DFT results

revPBE predicts that the MgZnO₂(112̄0) surface (space group P3m1, trigonal) (4.9 Å thin film) has a valence band maximum below the vacuum level of 5.5 eV.
DFT (LDA) gives a free-standing 2D crystal of BP (space group P6₃/mmc, hexagonal) (2-layer-thick film) a valence band maximum below the vacuum level of 5.4 eV.
HSE06@PBE gives the CaPbF₄(010) surface (space group P2₁/m, monoclinic) (3.8 Å thin film) a valence band maximum below the vacuum level of 8.1 eV.
r2SCAN+D3(BJ) gives the (11-20) surface of Mg2SSe (space group P3m1) (12.5 Å film) a valence band maximum below the vacuum level of 6.7 eV.
DFT-r2SCAN predicts that a free-standing 2D crystal of BN has a valence band maximum below the vacuum level of 6.1 eV.
HSE06+D3(BJ) predicts that the GaAlP₂(112̄0) surface (space group P3m1, trigonal) (7.6 Å thin film) has a valence band maximum below the vacuum level of 6.2 eV.
PBE+U predicts that the wurtzite ZnSe(101̄0) surface (space group P6₃mc, hexagonal) (10.3 Å thin film) has a valence band maximum below the vacuum level of 5.9 eV. As measured, ZnSe (F-43m) has an ionisation energy of 6.7 eV (approximate).
optB88-vdW predicts that the wurtzite GaN(101̄0) surface (space group P6₃mc, hexagonal) (8.4 Å thin film) has a valence band maximum below the vacuum level of 5.8 eV. As measured, GaN (P63mc) has an ionisation energy of 7.5 eV (p-type; sum of electron affinity and band gap).
DFT-PBE predicts that the B3 BeTe(110) surface (11.9 Å thin film) has a valence band maximum below the vacuum level of 5.2 eV.
HSEsol gives the Ga₂AlSb₃(100) surface (space group Imm2, orthorhombic) (8.8 Å thin film) a valence band maximum below the vacuum level of 5.1 eV.
PBE+D3 predicts that a sheet of BiSbTe3 (space group Cm) (1 layer) has a valence band maximum below the vacuum level of 5.1 eV.
optB86b-vdW gives the Cd₂SSe(112̄0) surface (space group P3m1, trigonal) (8.4 Å thin film) a valence band maximum below the vacuum level of 6.1 eV.